Computed values

trigonal Ga₅AlP₆ (space group P31m) by HSE (remark: doubtful: it includes the strain energy of another functional's geometry) → heat of formation -0.5 eV atom⁻¹